Simulation summary

crystal, space group, case, functional, remark, result
hexagonal ScAuGe, "P63mc, #186", "(11-20) facet, d_slab = 6.5 Å", DFT (PBEsol), -, avg. NN distance rNN 2.687 Å; geometric slab thickness excluding atomic radii 4.915 Å; minimum distance between any two atoms 2.582 Å
3R-calcium disilicide, "R-3m, #166", "gallium incorporated on the silicon sublattice (Ga(Si)), doped at 1 in 32, biaxially strained by -1.2% in the (0001) plane", DFT (PBEsol), -, substitution energy 0.31 eV
tetragonal CoNiSi4, "P4/mmm, #123", "indium incorporated on the silicon sublattice (In(Si)), doped at 1 in 16, biaxially strained by -1% in the (001) plane", DFT (PBEsol), -, substitution energy 1.93 eV
monoclinic SnPtS2Se2, "Pm, #6", -, PBE+D3(BJ), without LO-TO splitting, highest Γ-point phonon frequency 308 1/cm
MnPtS4, -, freestanding sheet, WC, -, total magnetic moment per atom 0.50 μB/atom
triclinic Ga3Al3As4P2, "P1, #1", -, DFT (PBEsol), doubtful, conduction-band effective mass 0.35 m_e
Al2InGa3As4N2, Cm, -, DFT (PBEsol), -, formation enthalpy -0.36 eV per atom
cubic Na2SbNbO6, "Fm-3m, #225", -, DFT (PBE), -, Voigt–Reuss–Hill shear modulus 104.3 GPa; E_Hill 260.4 GPa; elastic stiffness c11 384.3 GPa; elastic stiffness c12 66.22 GPa; elastic stiffness c44 78.15 GPa; maximum zone-centre vibrational frequency of the computational cell 887.2 1/cm
CdCl2, R-3m, "sheet, 1 layer", r2SCAN+D4, -, electron affinity (EA) 3.67 eV
trigonal Mg3ZnGe2O8, "P-3m1, #164", -, DFT (PBEsol), -, formation enthalpy -2.16 eV per atom
trigonal Au2Ag, "P-3m1, #164", "(0001) facet, d_slab = 21.1 Å", SevenNet-0 (machine-learned potential), -, surface energy σ 0.53 J m⁻²
Co3NiSi8, Cmmm, "neutral Co vacancy (site 1 of 2), 24-atom cell, from the pure elements", DFT (r2SCAN), doubtful: it includes the strain energy of another functional's geometry, ΔEf 2.86 eV
trigonal Mg2SSe, "P3m1, #156", "(11-20) facet, d_slab = 6.2 Å", PBE+D3(BJ), -, electron affinity (EA) 3.28 eV
tetragonal Sn3Si4Ge7, "I-4m2, #119", "neutral tin vacancy defect (Vac(Sn)) (site 2 of 2), 28-site supercell", DFT (PBE), doubtful, total spin magnetic moment of the cell 0.278 μB; maximum local spin moment 0.019 μB
anti-CdI2-type dititanium oxide, -, -, DFT (PBEsol), -, average DOS within approximately ±0.4 eV of the Fermi level 0.435 states/eV per atom
hexagonal RhB (rhodium monoboride), "P63/mmc, #194", -, PBE+rVV10L, -, calculated VBM–CBM gap 0.00 eV